Computed values

Within r2SCAN+rVV10, the band of the O-H stretch of weakly hydrogen-bonded OH bonded to Si (one mode per cell) at the reacting site after the step O-H* + Hf(OMe)4 → O-Hf(OMe)3* + MeOH on α-cristobalite SiO2(101) with 4.9 single silanols per nm² (1.6 nm² cell) (remark: such values missed their lab check in r2SCAN+rVV10; the product may have lower forms) is found to have a wave number (harmonic) of 3741 cm⁻¹ and a harmonic wavenumber with deuterium substituted for hydrogen of 2725 cm⁻¹.
layered hexagonal (held flat) Al0.67Sc0.33N with compensating vacancies on 4.17% of the cation sites and compensating vacancies on 4.17% of the N sites (0 GPa, Al30Sc16N46 quasirandom supercell, single configuration) was studied in DFT-PBEsol (remark: the same calculation in HSE06 missed its lab check), where its calculated band gap (counting any defect levels) equals 1.04 eV.
the gas-phase dissociative electron attachment e⁻ + TiCl2(NMe2) → TiCl(NMe2) + Cl⁻ was studied in ωB97M-V//ωB97X-D3(BJ) (remark: not checked against measurements), where its 0 K thermochemical threshold energy equals 1.28 eV.
Within HSE06 (partly with r2SCAN force constants) + T-matrix and Boltzmann transport, Ga_Al in cubic aluminum arsenide (neutral, defect concentration 1 × 10²⁰ cm⁻³) (remark: the same calculation in r2SCAN missed its lab check) is found to have a mean phonon-defect scattering rate at 0.5 THz (mass perturbation only) of 0.0053 ns⁻¹, a mean phonon-defect scattering rate at 1 THz (mass perturbation only) of 0.10 ns⁻¹, a mean phonon-defect scattering rate at 1.5 THz (mass perturbation only) of 0.76 ns⁻¹, a mean phonon-defect scattering rate at 2 THz (mass perturbation only) of 5.0 ns⁻¹, a mean phonon-defect scattering rate at 3 THz (mass perturbation only) of 24 ns⁻¹ and a mean phonon-defect scattering rate at 4 THz (mass perturbation only) of 13 ns⁻¹.
The etch step (*N)2(*NH)SiF + PF5(g) → (*N)2SiF2···*NH(PF4) (PF5 adding across the Si-N back bond (to *NH)) on β-Si3N4(0001) with 6.0 NH2 and 6.0 NH per nm² (1.50 nm² cell) was studied in rev-vdW-DF2//r2SCAN+rVV10 (remark: r2SCAN+rVV10 missed its lab check on barriers; a higher saddle may lie on the way; other bonds change too; the saddle covers only a later part of the step; the saddle covers only part of the step), where its reverse barrier equals 0.13 eV.
Within TASK, H interstitial near the amorphous HfO2/amorphous InGaZnO4 interface (3.7 Å inside a-HfO2 from interface 2, coordinated by 1 O (q = +1) or 2 Hf (q = -1)) (remark: one site in one model; shallow levels aren't counted) is found to have a most stable charge state over the full EF range of the a-InGaZnO4 bandgap of 1 e.
An O atom (bonded to 1 H at 0.98 Å, 1 Al at 1.92 Å and 1 Zn at 2.07 Å; bonded to the added H; 0.1 Å into the amorphous InGaZn4O7 from the interface) at C on O's site with added H (charge +4; spin moment 1 μB; 1.6 Å into the amorphous InGaZn4O7 from the interface) in a stack of amorphous Al2O3 on amorphous InGaZn4O7 was studied in PBEsol ΔSCF on HSE06 geometries (remark: atoms' shifts narrowly missed their lab check; one small model of the interface; includes a wider rearrangement of the stack; a lower structure may be missing), where its O 1s initial-state shift with respect to the average binding energy in the interior of the amorphous InGaZn4O7 without the defect equals 1.16 eV and its ΔBE(O 1s), final-state component, w.r.t. avg. BE inside defect-free a-InGaZn4O7 equals 1.05 eV.
Within r2SCAN+rVV10, a free-standing HfO2 slab (parent phase: antipolar orthorhombic Pbca, orientation: (201), cation layers: 3) (pristine surface, indexed using lattice parameters 10.0, 5.2 and 5.0 Å) (remark: not checked against measurements) is found to have an energy of the parent bulk crystal relative to the bulk monoclinic (P21/c) phase of 24.0 meV per cation.
Within ωB97M(2)//PBE0-D3(BJ), the gas-phase reaction Mo(iBu)F5 → MoF5 + iBu is found to have a reaction enthalpy for bond cleavage at 298 K of 117.4 kJ/mol.
An O atom (bonded to 1 In and 2 Ga; 2.86 Å from the defect) at an O vacancy holding one H (charge +1; as H on metal; the missing O was bonded to 1 In, 1 Ga and 2 Zn; nearest metals Zn at 1.9 Å, Zn at 2.0 Å, Ga at 2.9 Å, Ga at 3.0 Å and In at 3.7 Å) in amorphous phase of In-Ga-Zn-O with 4:2:3 cation stoichiometry was studied in LAK on r2SCAN geometries (remark: such values missed their lab check; a learned potential made the glass; includes a lasting rearrangement of the glass), where its ¹⁷O quadrupole coupling constant (C_Q) equals 4.47 MHz.
Within DFT-HSE06, V_O in a TaN(001)/m-HfO2(001)/TaN(001) stack (site in the monoclinic-phase HfO2 film with 3 Hf bonds, 4.4 Å from the electrode's outermost plane at interface 1, 7.5×10¹³ cm⁻²) (remark: one site in one model) is found to have a number of electrons transferred from the defect to the electrode (Bader) of -0.01 and a shortest distance across the vacancy, Hf-Hf of 3.42 angstrom.
O-site vacancy in 3:1 In:Ga amorphous oxide (cation atomic ratio) (simulation cell of 180 atoms, sample ID 4) was studied in HSE06 (relaxed in HSE06) (remark: a learned potential made the glass; not checked against measurements; the highest saddle's energy is only estimated; corrected for the glass's own relaxation; a lower path may be missing), where its long-range migration enthalpy Em from the ground-state site, q = +2 equals 1.09 eV.
Zr on W's site beside O on Se's site in free-standing monolayer 2H-WSe2 was studied in DFT-HSE06 (remark: such sites, shapes and spins missed their lab check), where its Bader charge of the O atom in charge state -1 equals -1.21 e, its total magnetic moment (spin only) in charge state -2 equals 0.0 Bohr magnetons, its d_min(Zr–O) in charge state -2 equals 2.14 angstrom, its Bader charge of the Zr atom in charge state -2 equals 1.88 e, its d_min(O–W) in charge state -2 equals 2.04 angstrom and its Bader charge of the O atom in charge state -2 equals -1.21 e.
Within r2SCAN+rVV10, the reaction BuNH2 → C4H10N* + H* (by N-H scission; BuNH2 = butylamine) on amorphous Al2O3 with 7.2 OH per nm² (1.11 nm² cell) (remark: one patch of a glass that a learned potential made; the slab has a lower form) is found to have a final-state (FS) bond length of the new H–O bond of 0.97 angstrom and a final-state (FS) bond length of the new N–Al bond of 1.79 angstrom.
a single Cl-for-Si substitution 0.4 Å under the terminating Sc plane of ScSi(010) (axes c < a < b, Cl relaxes off the site) was studied in rev-vdW-DF2 (remark: this method missed its lab check on pure metals), where its formation energy of substitutional Cl on the Si site relative to HCl(g) − 1/2 H2(g) and Si(s) equals -1.13 eV.
Within r2SCAN+rVV10, W(NtBu)2(NMe2)2 adsorbed on Si(100)-(2×1), with one OH and one H on each dimer, and every OH on the same side of the row (undissociated, 0.42 molecules/nm²) is found to have a surface deformation energy of 0.28 eV, a deformation energy of the adsorbate of 0.15 eV, an interaction energy of adsorbate and substrate frozen in their adsorbed geometries of -1.37 eV and a ΔEc,nl on adsorption (nonlocal dispersion term) of -0.60 eV.
An O atom (bonded to 2 In, 1 Ga and 1 Zn; 3.87 Å from the defect) at an O vacancy holding one H (charge -1; as H on metal; the missing O was bonded to 2 In and 1 Ga; nearest metals Ga at 1.5 Å, In at 1.7 Å, In at 2.3 Å, Ga at 3.8 Å and In at 3.9 Å) in amorphous phase of In-Ga-Zn-O with 2:1:1 cation stoichiometry was studied in LAK on r2SCAN geometries (remark: such values missed their lab check; a learned potential made the glass; metals trap two of the electrons, and in HSE06 such forms are almost never as stable as charge +1), where its ¹⁷O quadrupole coupling constant (C_Q) equals 2.07 MHz.
gaseous Hguan (name: N,N'-diisopropyl-N'',N''-dimethylguanidine) was studied in binary-encounter-Bethe (BEB) theory on Hartree-Fock orbitals with an ωB97M-V threshold (remark: not checked against measurements), where its total ionization cross section at an incident electron energy of 8 eV equals 0.00713 Å², its total ionization cross section at an incident electron energy of 10 eV equals 0.379 Å², its total ionization cross section at an incident electron energy of 12 eV equals 1.07 Å², its total ionization cross section at an incident electron energy of 15 eV equals 3.00 Å², its total ionization cross section at an incident electron energy of 20 eV equals 8.95 Å² and its total ionization cross section at an incident electron energy of 30 eV equals 18.4 Å².
Within CCSD(T)//ωB97X-D3(BJ), the gas-phase dissociation GeH2(OH2) → GeH2 + H2O (remark: not checked against measurements) is found to have a BDE at 0 K of 0.44 eV.
Within DFT-HSE06, defect complex V_O + 2 H near the heterointerface of an amorphous Al2O3 film on amorphous SiO2 (d_int = 2.1 Å (in a-Al2O3, from interface #1)) (remark: one site in one model; shallow levels aren't counted; the passivant doesn't stay bonded at the defect) is found to have a lowest-formation-energy charge state with the Fermi level at the valence band edge of amorphous Al2O3 of 4 e and an equilibrium defect charge in the n-type limit, EF = EC of amorphous Al2O3 of 0.00 e.
the gas-phase reaction Ge(OiPr)4 + NH3 → Ge(NH2)(OiPr)3 + iPrOH was studied in transition-state theory on r2SCAN-D4//PBE0-D3(BJ) (remark: not checked against measurements; the barrier from the reactants' complex may be much higher), where its log10 of the pseudo-first-order rate constant in s⁻¹ at 100 Pa of co-reactant and 200 °C equals -5.4, its log10 of the pseudo-first-order rate constant in s⁻¹ at 100 Pa of co-reactant and 300 °C equals -4.1 and its log10 of the pseudo-first-order rate constant in s⁻¹ at 100 Pa of co-reactant and 400 °C equals -3.2.
A suspended (111)-oriented film, 1.15 nm in thickness, of aluminum (space group Fm-3m, cubic) (slab of 5 atomic layers, ordered O adlayer (7.3 atoms/nm²) on the top surface) was studied in DFT-r2SCAN, where its Fermi-level DOS normalized per conductor atom equals 0.364 states/(eV atom).
Mn(CO)⁺ formation from gas-phase MnH(CO) (e⁻ + MnH(CO) → Mn(CO)⁺ + H + 2e⁻) was studied in CCSD(T)//ωB97X-D3(BJ) (remark: not checked against measurements; spin-contaminated), where its 0 K thermochemical threshold energy equals 8.97 eV.
Within PBEsol ΔSCF on r2SCAN+rVV10 geometries, an N atom (bonded to 2 H and C, and to Si of the surface) of intact adsorbed aniline on pristine CoSi2(111) terminated by a complete Si–Co–Si triple layer (adsorption density 0.91 nm⁻²) (remark: not checked against measurements) is found to have a core-level N 1s binding-energy shift (relative to N bonded to 2 H and C in gaseous aniline, after adding the adsorbate-free surface's work function) of 0.85 eV.
an isolated pair of neutral Xe and Lu atoms (lowest electronic state found, classical scattering by the repulsive part of the potential, by centre-of-mass energy) was studied in scalar-relativistic MP2 (remark: not checked against measurements; less sure, as one determinant describes the pair poorly), where its momentum-transfer cross section at 100 eV equals 5.98 Å² and its momentum-transfer cross section at 300 eV equals 3.73 Å².
The reaction Hf(PMe3)* + 4 F* → Hf vacancy + HfF4(PMe3)(g) at a top Hf atom (originally bonded to 6 F) on amorphous HfF4 (a-HfF4) (surface area of 1.39 nm² per cell) was studied in HSE06-D3(BJ)//r2SCAN+rVV10 (remark: not checked against measurements; one site of one small amorphous model), where its desorption energy of the etching product equals 3.39 eV.
Within ωB97M-V//ωB97X-D3(BJ), the gas-phase dissociation CF3OCH3⁺ → CF3 + OCH3⁺ (rearranged) (parent molecule: methyl trifluoromethyl ether) (remark: not checked against measurements) is found to have a ΔE_diss(0 K) of 0.30 eV.
BaNi2Al9 (space group P6/mmm, hexagonal) (r2SCAN-relaxed structure) was studied in DFT-r2SCAN, where its vF (Fermi-surface average) equals 6.35 ×10⁵ m/s.
Within r2SCAN+rVV10, Ru(0001) with Ir on 1/4 of the lattice sites of the first layer (remark: the program warned about an electronic state; the added element's arrangement is assumed) is found to have a d-band center of surface-layer Ir relative to the Fermi level of -2.27 eV and a d-band center of surface-layer Ru relative to the Fermi level of -1.58 eV.
HCl adsorbed on AlN(0001), with OH on three in four of the top Al atoms and H2O on the rest (coverage 1.00 per nm², intact) was studied in rev-vdW-DF2//r2SCAN+rVV10 (remark: not checked against measurements; the slab has an unscreened polarization field; the surface is metastable, as it has a lower form; at best metastable, as a reacted form is lower in r2SCAN+rVV10), where its ΔE_ads (negative means binding) equals -0.19 eV.
Within rev-vdW-DF2 with spin-orbit coupling, a parallel bilayer of InSe in AbbA BccB stacking (sites lettered from the bottom, anions in capitals, doped by two symmetric gates, carriers at 300 K, atoms held fixed, steps are vacuum above minus below, each extrapolated to the plane midway between the outermost atoms) (remark: the same calculation in r2SCAN+rVV10 missed its lab check) is found to have an electrostatic potential step at p = 3×10¹³ cm⁻² of -9.0 mV, an electrostatic potential step at p = 1×10¹³ cm⁻² of -9.4 mV, an electrostatic potential step at p = 0.3×10¹³ cm⁻² of -9.7 mV, a potential step at zero carrier density of -9.8 mV, an electrostatic potential step Δφ at a 2D electron density of 0.3×10¹³ cm⁻² of -11.0 mV and an electrostatic potential step Δφ at a 2D electron density of 1×10¹³ cm⁻² of -13.3 mV.
Within r2SCAN+rVV10//rev-vdW-DF2, SiHI3 on CsCl-structured RuSi(110), mixed Ru/Si termination (remark: the same calculation in rev-vdW-DF2 missed its lab check) is found to have a binding energy to the surface (negative if bound) of -1.25 eV and a formation energy relative to HI(g), SiH4(g) and H2(g) of -3.35 eV.